Formula & Case & Functional & Volume [Å3/atom] \\
\hline
delta-Al3Ni2 & pressure: 2 GPa & PBE & 13.7 \\